With RPBE at r2SCAN's lattice, we obtain for the (C_O + Mg_Hf) complex in monoclinic HfO2 (P21/c) (q = +2, 3-coordinate O site, point group C1) an average C–O bond length over 2 bonds to the defect C of 1.333 angstrom. With HSE06 at r2SCAN's lattice, we obtain for the (C_O + Mg_Zr) complex in baddeleyite (ZrO2) (q = +4, 3-coordinate O site, point group C1) an average C–O bond length over 2 bonds to the defect C of 1.259 angstrom. With RPBE at r2SCAN's lattice, we obtain for the (Al_In + C_O) complex in c-In2O3 (charge state +2, C1 symmetry) (remark: the structure may be metastable in r2SCAN) an average C–O bond length over 2 bonds to the defect C of 1.291 angstrom and an average Al–O bond length over 3 bonds to the defect Al of 1.789 angstrom. Calculations on the (C_Al + V_O) complex in sapphire (Al2O3) (charge state +1, C1 symmetry) with PBEsol at r2SCAN's lattice yield an average C–O bond length over 2 bonds to the defect C of 1.336 angstrom. Calculations on the (C_O + C_Si) complex in α-quartz SiO2 (P3221) (charge state +1, C1 symmetry) with PBEsol at r2SCAN's lattice yield a mean bond length d_C–O over 2 bonds of the defect C that forms the shortest single C–O contact of 1.289 angstrom and a C–O bond length (3rd shortest at the defect) of 1.335 angstrom.